Calculated properties

SrTiO2Se (space group Pmm2) by SevenNet-0 (machine-learned potential) (remark: without LO-TO splitting) → highest-frequency Γ mode without LO–TO splitting 794 cm-1